- ordered Hf0.8Ti0.2N (space group I4/m, tetragonal): SevenNet-l3i5 (machine-learned potential) lowest zone-center optical phonon frequency (negative if imaginary) 115.7 cm^-1
- (110)-oriented Ti5Ru3 surface (space group P4/mmm, tetragonal), 8.6 Å thick: PET-MAD-S 1.6 (machine-learned potential) surface energy 2.53 J m⁻²
- CsCeCdSe3 (space group Cmcm, orthorhombic), Ba_Cs, 1/6 substitution: SevenNet-0 (machine-learned potential) ΔE_sub -0.76 eV
- PdTe5 (space group P2/m, monoclinic): HSEsol density of states within about 0.4 eV of the Fermi energy 0.319 states/eV per atom
- (100)-oriented NbRhPtCu surface (space group I-4m2, tetragonal), 3.9 Å thick: DFT-PBEsol density of states within about 0.2 eV of the Fermi energy 0.625 states/eV per atom
- Hf2TiSiO8 (space group I-4m2, tetragonal), In_Si, 1/4 substitution: DFT (LDA) (remark: doubtful: the moment doesn't fit the electron count, so bands are partly filled on this k-mesh) calculated widest DOS gap near the Fermi level E_F 3.664 eV, calculated ε(lowest unoccupied) − ε(highest occupied) 0.000 eV
- (11-20)-oriented perovskite LaNiO3 surface (space group R-3c, rhombohedral), 8.1 Å thick: DFT-PBEsol net magnetic moment μ 0.02 Bohr magnetons per atom
- TaNbW6 (space group Imm2), (100) surface, 7.9 Å film: DFT-HSE06 density of states within about 0.2 eV of the Fermi energy 0.712 states/eV per atom
- La4NiGa3 (space group Pmm2, orthorhombic), Y_La (9-fold site), 1/16 substitution: r2SCAN+SOC density of states within about 0.4 eV of the Fermi energy 0.891 states/eV per atom
- (110)-oriented Ti2CoIn surface (space group C2/m, monoclinic), 9.0 Å thick: r2SCAN+rVV10 surface energy 1.96 J m⁻²
- YGa5Al (space group P4/mmm, tetragonal), Ca_Y, 25% Ca doping: DFT-r2SCAN (remark: doubtful: the k-mesh, or the interpolation on it, may be too coarse) a-axis length 4.500 Å, unit cell dimension c 6.720 Å
- MgCuZn2Se4 (space group I-42m), (100) surface, 14.0 Å film: PET-OMat-S (machine-learned potential) surface energy 0.40 J m⁻²